Simulation summary

| Formula | Symmetry | System | Method | Remark | Result |
|---|---|---|---|---|---|
| C15 HfFe2 | - | - | PET-OMat-S (machine-learned potential) | - | incompressibility 114 GPa |
| AgCu8 | I4/mmm | - | r²SCAN | - | enthalpy of formation 0.04 eV per atom |
| FeCu7 | Fm-3m, No. 225 | - | PBEsol | - | magnetization M 0.32 μB/atom |
| FeRhPt4 | Amm2, No. 38 | on the lattice of FeRhNi4 | LDA | - | density of states N(E) averaged over approximately E_F ± 0.2 eV 1.121 states/eV per atom; spin polarization ratio near the Fermi energy 22.79 %; maximum local spin moment 2.339 Bohr magnetons |
| Mn7NiN2 | P4/mmm, No. 123 | on the lattice of Mn7PdN2 | HSE06 | doubtful | calculated electronic band gap 0.00 eV |
| C5FeO5 | C2/c, No. 15 | at 1 GPa | TASK | doubtful | orientationally averaged effective hole mass (harmonic average) 7.803 m₀ |
| Mg3Au4Al | I4/mmm, No. 139 | - | PBEsol | - | elastic stiffness c33 109.2 GPa; elastic stiffness c44 55.91 GPa; Poisson's ratio (Voigt–Reuss–Hill average) 0.368; v_L (polycrystal) 3.602 km/s; aggregate shear-wave velocity V_S 1.647 km/s; Debye temperature Θ_D from the average sound velocity 215.3 K |
| TeP2O6F2 | P-3, No. 147 | - | r²SCAN+rVV10 | - | electron effective mass 1.13 m₀ |